## hydrogenated amorphous silicon carbonitride (SiCN:H) with 21% H
PBEsol on r²SCAN+rVV10 cells results
remark: the glass is a bond-switching model
computed gap with tail states: 2.68 eV